Calculated properties

Formula	Symmetry	Theory	Remark	Result
CaBi2V2O9	Aea2	DFT (r2SCAN)	-	maximum spin magnetic moment on a single atom 0.000 μ_B
Hf3N4	Fd-3m	DFT (PBEsol)	doubtful	mean high-frequency relative permittivity 9.500; static refractive index n(0) averaged over directions 3.082